DFT results

PET-OMat-S (machine-learned potential) gives SrRhSi [P4/nmm] a shear modulus (Hill average) of 37.77 GPa, a Young's modulus (Hill average) of 91.88 GPa, an elastic constant C11 of 126.6 GPa, an elastic constant C12 of 37.14 GPa, an elastic constant C13 of 28.14 GPa and an elastic constant C33 of 69.07 GPa.
DFT-r2SCAN gives PbSWO6 [P3] a shear modulus (Hill average) of 24.52 GPa, a Young's modulus (Hill average) of 62.73 GPa, an elastic constant C11 of 99.93 GPa, an elastic constant C12 of 41.92 GPa and an elastic constant C13 of 33.41 GPa.
DFT-PBEsol predicts that MgHg4SeTe4 [Imm2] has a shear modulus (Hill average) of 13.62 GPa, a Young's modulus (Hill average) of 36.88 GPa, a Poisson's ratio (Hill average) of 0.354, a longitudinal speed of sound in a polycrystal of 2.905 km/s, a transverse speed of sound in a polycrystal of 1.379 km/s and an elastic Debye temperature of 144.2 K.
MACE-MPA-0 (machine-learned potential) gives Sn2HfGeO8 [P2/m] a shear modulus (Hill average) of 95.57 GPa, a Young's modulus (Hill average) of 245.0 GPa, a Poisson's ratio (Hill average) of 0.282, a longitudinal speed of sound in a polycrystal of 6.625 km/s, a transverse speed of sound in a polycrystal of 3.651 km/s and an elastic Debye temperature of 530.6 K.
PET-MAD-S 1.6 (machine-learned potential) gives Ga2Al2NbZr [Imm2] a shear modulus (Hill average) of 87.58 GPa, a Young's modulus (Hill average) of 214.3 GPa, a highest zone-centre vibration of the computed cell of 494.0 cm⁻¹, an energy of mixing from ZrNbAl4 and ZrNbGa4 in the F-43m structure of -23.98 meV/atom, a Poisson's ratio (Hill average) of 0.223 and a longitudinal speed of sound in a polycrystal of 6.164 km/s.
PET-OMat-S (machine-learned potential) gives Cu6In2N [Fm-3m] a shear modulus (Hill average) of 25.33 GPa, a Young's modulus (Hill average) of 70.61 GPa, an elastic constant C11 of 143.4 GPa, an elastic constant C12 of 94.13 GPa, an elastic constant C44 of 25.81 GPa and a Poisson's ratio (Hill average) of 0.394.
PET-MAD-S 1.6 (machine-learned potential) gives HfZn2O4 [Fd-3m] a shear modulus (Hill average) of 52.47 GPa, a Young's modulus (Hill average) of 142.7 GPa, an elastic constant C11 of 206.0 GPa, an elastic constant C12 of 151.2 GPa, an elastic constant C44 of 80.93 GPa and a Poisson's ratio (Hill average) of 0.360.
SevenNet-0 (machine-learned potential) gives GdOH [P4/nmm] a shear modulus (Hill average) of 60.93 GPa, a Young's modulus (Hill average) of 158.9 GPa, an elastic constant C11 of 255.3 GPa, an elastic constant C12 of 110.5 GPa, an elastic constant C13 of 88.76 GPa and an elastic constant C33 of 165.0 GPa.
Stillinger-Weber (force field) predicts that Cd8S2Te3Se3 [P1] has a shear modulus (Hill average) of 27.68 GPa, a Young's modulus (Hill average) of 70.19 GPa, a highest zone-centre vibration of the computed cell of 346.0 cm⁻¹, an energy of mixing from Cd4SSe3 and Cd4STe3 in the Pmn21 structure of 7.813 meV/atom, a Poisson's ratio (Hill average) of 0.268 and a longitudinal speed of sound in a polycrystal of 3.932 km/s.
DFT-PBEsol gives InLiO2 [R-3m] a shear modulus (Hill average) of 48.62 GPa, a Young's modulus (Hill average) of 126.0 GPa, an elastic constant C11 of 242.2 GPa, an elastic constant C12 of 84.49 GPa and an elastic constant C13 of 42.32 GPa.
PET-MAD-S 1.6 (machine-learned potential) predicts that PbAgSeI [R3m] has a shear modulus (Hill average) of 8.39 GPa, a Young's modulus (Hill average) of 23.41 GPa, an elastic constant C11 of 49.20 GPa, an elastic constant C12 of 34.74 GPa, an elastic constant C13 of 29.97 GPa and an elastic constant C33 of 49.80 GPa.
MACE-MPA-0 (machine-learned potential) predicts that KBe4Sb3 [P4/mmm] has a shear modulus (Hill average) of 14.01 GPa, a Young's modulus (Hill average) of 37.71 GPa, an elastic constant C11 of 85.01 GPa, an elastic constant C12 of 7.72 GPa, an elastic constant C13 of 30.49 GPa and an elastic constant C33 of 59.13 GPa.
DFT-PBEsol predicts that InNa2KCl6 [R-3] has a shear modulus (Hill average) of 8.65 GPa, a Young's modulus (Hill average) of 22.62 GPa, an elastic constant C11 of 29.40 GPa, an elastic constant C12 of 13.47 GPa and an elastic constant C13 of 14.53 GPa.
SevenNet-l3i5 (machine-learned potential) predicts that ZnBeS2 [Pmn2_1] has a shear modulus (Hill average) of 39.21 GPa, a Young's modulus (Hill average) of 101.0 GPa, a Poisson's ratio (Hill average) of 0.288, a longitudinal speed of sound in a polycrystal of 6.263 km/s, a transverse speed of sound in a polycrystal of 3.418 km/s and an elastic Debye temperature of 440.2 K.
PET-OMAD-S (machine-learned potential) predicts that Mg2CaNAs [P4/mmm] has a shear modulus (Hill average) of 62.79 GPa, a Young's modulus (Hill average) of 150.1 GPa, an elastic constant C11 of 161.0 GPa, an elastic constant C12 of 65.30 GPa, an elastic constant C13 of 29.76 GPa and an elastic constant C33 of 167.7 GPa.
MACE-MPA-0 (machine-learned potential) predicts that Al2PtFe [P4/mmm] has a shear modulus (Hill average) of 86.28 GPa, a Young's modulus (Hill average) of 228.9 GPa, an elastic constant C11 of 271.2 GPa, an elastic constant C12 of 183.0 GPa, an elastic constant C13 of 182.5 GPa and an elastic constant C33 of 352.2 GPa.
PET-MAD-S 1.6 (machine-learned potential) predicts that AlMoTa2N2 [P4/nmm] has a shear modulus (Hill average) of 115.4 GPa, a Young's modulus (Hill average) of 296.3 GPa, an elastic constant C11 of 409.5 GPa, an elastic constant C12 of 217.1 GPa, an elastic constant C13 of 174.1 GPa and an elastic constant C33 of 233.2 GPa.
PET-OMat-S (machine-learned potential) predicts that ZrLaC [Pmmn] has a shear modulus (Hill average) of 26.30 GPa, a Young's modulus (Hill average) of 62.59 GPa, a Poisson's ratio (Hill average) of 0.190, a longitudinal speed of sound in a polycrystal of 3.413 km/s, a transverse speed of sound in a polycrystal of 2.112 km/s and an elastic Debye temperature of 244.8 K.
DFT-PBEsol predicts that SrWO4 [P2/c] has a shear modulus (Hill average) of 38.46 GPa, a Young's modulus (Hill average) of 100.6 GPa, a Poisson's ratio (Hill average) of 0.308, a longitudinal speed of sound in a polycrystal of 4.531 km/s and a transverse speed of sound in a polycrystal of 2.387 km/s.
PET-MAD-S 1.6 (machine-learned potential) predicts that MoNbTaSi6 [P2] has a shear modulus (Hill average) of 146.8 GPa, a Young's modulus (Hill average) of 344.9 GPa, a Poisson's ratio (Hill average) of 0.175, a longitudinal speed of sound in a polycrystal of 7.238 km/s, a transverse speed of sound in a polycrystal of 4.542 km/s and an elastic Debye temperature of 618.4 K.
DFT-PBEsol gives Hg4SSe3 [P-4m2] a shear modulus (Hill average) of 14.47 GPa, a Young's modulus (Hill average) of 39.83 GPa, an elastic constant C11 of 78.82 GPa, an elastic constant C12 of 33.49 GPa, an elastic constant C13 of 48.21 GPa and an elastic constant C33 of 63.26 GPa.
DFT-r2SCAN gives NaCl-type MgSe a shear modulus (Hill average) of 46.96 GPa, a Young's modulus (Hill average) of 114.2 GPa, an energy relative to the zinc blende structure of 9.37 meV/atom, a Poisson's ratio (Hill average) of 0.216 and a longitudinal speed of sound in a polycrystal of 5.554 km/s.
MACE-MPA-0 (machine-learned potential) predicts that Si2SeS2 [Cc] has a shear modulus (Hill average) of 6.92 GPa, a Young's modulus (Hill average) of 17.49 GPa, a Poisson's ratio (Hill average) of 0.263, a longitudinal speed of sound in a polycrystal of 3.179 km/s, a transverse speed of sound in a polycrystal of 1.803 km/s and an elastic Debye temperature of 189.8 K.
PET-OMAD-S (machine-learned potential) predicts that In5Al3Pd4 [P-43m] has a shear modulus (Hill average) of 24.08 GPa, a Young's modulus (Hill average) of 66.52 GPa, a highest zone-centre vibration of the computed cell of 232.9 cm⁻¹, an energy of mixing from PdAl2 and PdIn2 in the Fm-3m structure of 50.17 meV/atom, a Poisson's ratio (Hill average) of 0.381 and a longitudinal speed of sound in a polycrystal of 4.075 km/s.
PET-MAD-S 1.6 (machine-learned potential) gives AlLiS2 [P-3m1] a shear modulus (Hill average) of 43.23 GPa, a Young's modulus (Hill average) of 106.6 GPa, an elastic constant C11 of 165.7 GPa, an elastic constant C12 of 52.42 GPa, an elastic constant C13 of 15.24 GPa and an elastic constant C33 of 118.8 GPa.
SevenNet-l3i5 (machine-learned potential) predicts that Nb3HfCN3 [Amm2] has a shear modulus (Hill average) of 119.7 GPa, a Young's modulus (Hill average) of 314.6 GPa, a Poisson's ratio (Hill average) of 0.314, a longitudinal speed of sound in a polycrystal of 6.887 km/s, a transverse speed of sound in a polycrystal of 3.584 km/s and an elastic Debye temperature of 530.7 K.
PET-MAD-S 1.6 (machine-learned potential) gives BaGeF4 [Amm2] a shear modulus (Hill average) of 14.44 GPa, a Young's modulus (Hill average) of 39.21 GPa, a Poisson's ratio (Hill average) of 0.358, a longitudinal speed of sound in a polycrystal of 3.869 km/s, a transverse speed of sound in a polycrystal of 1.820 km/s and an elastic Debye temperature of 232.0 K.
DFT-PBEsol gives In5Sb3S3 [Pmm2] a shear modulus (Hill average) of 11.31 GPa, a Young's modulus (Hill average) of 29.50 GPa, a Poisson's ratio (Hill average) of 0.304, a longitudinal speed of sound in a polycrystal of 2.899 km/s, a transverse speed of sound in a polycrystal of 1.538 km/s and an elastic Debye temperature of 160.0 K.
PET-OMAD-S (machine-learned potential) predicts that Cd2Zn2STe3 [P3m1] has a shear modulus (Hill average) of 16.36 GPa, a Young's modulus (Hill average) of 43.88 GPa, an elastic constant C11 of 62.78 GPa, an elastic constant C12 of 36.22 GPa, an elastic constant C13 of 32.06 GPa and an elastic constant C33 of 92.37 GPa.
PET-OMAD-S+D3(BJ) (machine-learned potential) gives AgYCaTe3 [Cmcm] a shear modulus (Hill average) of 19.77 GPa, a Young's modulus (Hill average) of 52.00 GPa, a Poisson's ratio (Hill average) of 0.315, a longitudinal speed of sound in a polycrystal of 3.370 km/s, a transverse speed of sound in a polycrystal of 1.751 km/s and an elastic Debye temperature of 195.4 K.
MACE-MPA-0 (machine-learned potential) gives HfMg2S3O [Cm] a shear modulus (Hill average) of 21.36 GPa, a Young's modulus (Hill average) of 52.47 GPa, a Poisson's ratio (Hill average) of 0.228, a longitudinal speed of sound in a polycrystal of 3.995 km/s, a transverse speed of sound in a polycrystal of 2.370 km/s and an elastic Debye temperature of 282.5 K.
PET-OMAD-S (machine-learned potential) predicts that LaSbO4 [Cmmm] has a shear modulus (Hill average) of 34.15 GPa, a Young's modulus (Hill average) of 94.52 GPa, a Poisson's ratio (Hill average) of 0.384, a longitudinal speed of sound in a polycrystal of 5.515 km/s, a transverse speed of sound in a polycrystal of 2.396 km/s and an elastic Debye temperature of 325.9 K.